Computed values

- Hf3TiIn (Cmcm): TM (remark: doubtful: it includes the strain energy of another functional's geometry) formation energy per atom -0.10 eV atom⁻¹
- AlZn$_{3}$ (110) (P4/mmm), t$_{film}$ = 11.8 Å: DFT-LDA DOS near E$_{F}$ (about ±0.2 eV) 0.333 states/eV per atom